Computed values

## YbGa2Al2 in I4/mmm
r2SCAN meta-GGA results
imaginary dielectric function ε2 (interband only) at 0.5 eV: 79
imaginary dielectric function ε2 (interband only) at 0.75 eV: 60
imaginary dielectric function ε2 (interband only) at 1 eV: 35
imaginary dielectric function ε2 (interband only) at 1.25 eV: 20
imaginary dielectric function ε2 (interband only) at 1.5 eV: 18
imaginary dielectric function ε2 (interband only) at 2 eV: 24

## Co2NiPtAl4 in R-3m
r2SCAN meta-GGA results
reflectivity (450 nm): 42 %
reflectivity (550 nm): 41 %
reflectivity (633 nm): 36 %
reflectivity (650 nm): 36 %

## Zr5RhCu4 in P4/mmm
r2SCAN meta-GGA results
elastic stiffness C11: 170 GPa
elastic stiffness C12: 123 GPa
elastic stiffness C13: 111 GPa
elastic stiffness C33: 172 GPa
elastic stiffness C44: 42.7 GPa
elastic stiffness C66: 52.5 GPa

## KBaPaO4 in I4mm
r2SCAN meta-GGA results
energy separation between the two highest valence bands: 0.19 eV

## BaSnF6 in Cmme
r2SCAN meta-GGA results
average electron effective mass: 0.72 m_0

## Sc2RhZn3 in R-3m
r2SCAN meta-GGA results
reflectivity (450 nm): 45 %
reflectivity (550 nm): 54 %
reflectivity (633 nm): 57 %
reflectivity (650 nm): 56 %

## C16H22N2 in P-1
r2SCAN+rVV10 results
elastic stiffness C45: 0.9 GPa
elastic stiffness C46: 1.3 GPa
elastic stiffness C56: -1.2 GPa

## CsCdAuTe2 in Cmme
r2SCAN+rVV10 results
energy separation between the two highest valence bands: 0.04 eV

## C10H12N4O5 in P-1
HSE06 hybrid DFT results
computed smallest valence-to-conduction band separation at the same k-point: 5.61 eV
computed band gap in the presence of spin-orbit coupling: 5.60 eV

## ThAs2 in Pnma
r2SCAN meta-GGA results
electronic density of states at the Fermi level N(EF): 0.055 per eV per atom

## ScFe5 in F-43m
r2SCAN meta-GGA results
elastic stiffness C11: 214 GPa
elastic stiffness C12: 93.0 GPa
elastic stiffness C44: 74.5 GPa

## Sb3NS3 in P63/m
r2SCAN+rVV10 results
energy separation between the two highest valence bands: 0.00 eV

## KPbTaSe4 in P2_1/m
r2SCAN+rVV10 results
formation energy: -0.95 eV/atom

## SrPt2CuSi2 in P-3m1
r2SCAN meta-GGA results
spectral width of the hyperbolic regime: 1.98 eV
absorptive part ε2 of the interband dielectric function averaged from 800 to 2500 nm: 12

## PdCuAl3 in P3m1
r2SCAN meta-GGA results
intraband plasma frequency: 5.87 eV
rms band velocity at the Fermi level: 10.5 ×10⁵ m/s
electrical resistivity times electron MFP: 15.1 ×10⁻¹⁶ Ω m²
min. plasma freq.: 5.16 eV
Drude plasma energy (maximum over directions): 6.19 eV
ρ0λ along the best axis: 13.7 ×10⁻¹⁶ Ω m²

## Sn2Te3 in Pnma, 119Sn Mössbauer spectrum
r2SCAN+rVV10 results
Sn IS vs. CaSnO3 or SnO2: 3.47 mm/s
quadrupole splitting ΔEQ of Sn: 0.42 mm/s
principal EFG component Vzz at the Sn site: -4.57 ×10²¹ V/m²
EFG asymmetry parameter η at the Sn site: 0.78

## Li2UBr6 in P-31c
r2SCAN+rVV10 results
mass density: 4.75 g/cm³

## Na2BaFeV2O8 in C2/m
HSE06 hybrid DFT results
computed band gap: 2.19 eV

## Y2Ni4GeAs3 in P-4m2
r2SCAN meta-GGA results
imaginary dielectric function ε2 (interband only) at 3 eV: 11
imaginary dielectric function ε2 (interband only) at 5 eV: 9.0

## Pr2SiO4(CO3) in P-1
r2SCAN meta-GGA results
hole mass 21° off [111]: 1.5 m_0
hole mass 8° off [1−1−1]: 5.4 m_0
hole mass 26° off [1−11]: 7.9 m_0

## Rb3TlV2O8 in P-3m1
r2SCAN meta-GGA results
electron effective mass mn* (density of states): 18 m_0
NC (300 K): 1.9e+21 cm^-3
energy separation between the two lowest conduction bands: 1.13 eV
hole effective mass: 3.8 m_0
density of states effective mass of holes: 15 m_0
effective density of states in the valence band at 300 K: 1.4e+21 cm^-3

## Y4Ir7Ga6 in Im-3m
r2SCAN meta-GGA results
ε′(633 nm): 7.9
ε2 at 633 nm: 15

## C40H24CuN6O6 in P-1
r2SCAN+rVV10 results
effective electron mass at 23° to the a* axis: 26 m_0

## AgBiNiTe3 in Pnma
r2SCAN+rVV10 results
V/N: 25.9 Å³ per atom

## La2Pt4InSb3 in P-4m2
r2SCAN meta-GGA results
5s orbital population per In atom (occupied states): 1.2
occupied In 5s band center relative to the Fermi level: -6.09 eV
5p orbital population per In atom (occupied states): 2.1
occupied In 5p band center relative to the Fermi level: -3.47 eV
5s orbital population per Sb atom (occupied states): 1.5
occupied Sb 5s band center relative to the Fermi level: -10.36 eV

## Tl3BiSc2Te6 in C2/m
r2SCAN+rVV10 shifted to the HSE06 gap results
refractive index n for 589 nm light polarised at 38° to the c axis: 4.88
RI at 589 nm (along b): 5.03
principal refractive index at 589 nm (21° from a): 5.66

## MgZnSe2 in Pmn2_1
HSE06 hybrid DFT results
computed band gap: 2.98 eV

## Cs2PbI4 in C2/m
r2SCAN+rVV10 results
ΔE_hull: 20 meV/atom
atomization energy per atom: 2.84 eV/atom
mass density: 4.97 g/cm³
DFT+SOC formation energy: -1.303 eV/atom

## Ta2Ni2Ir in P4/mbm
r2SCAN meta-GGA results
elastic stiffness C11: 453 GPa
elastic stiffness C12: 181 GPa
elastic stiffness C13: 195 GPa
elastic stiffness C33: 412 GPa
elastic stiffness C44: 139 GPa
elastic stiffness C66: 147 GPa

## Sc3Zr2Cu3 in Immm
r2SCAN meta-GGA results
perceptual lightness L*: 78
a* value: -1
CIELAB b*: 9
CIELAB chroma C*: 9

## Au2MnSn in P4/mmm
r2SCAN meta-GGA results
site-resolved magnetic moment (Au): 0.04 μB
site-resolved magnetic moment (Mn): 4.26 μB
site-resolved magnetic moment (Sn): -0.04 μB

## Ti2Nb10InSn3 in Pmmm
r2SCAN meta-GGA results
slope of ln(magnetic moment) vs. ln(volume): 4.82
bulk modulus (K): 156 GPa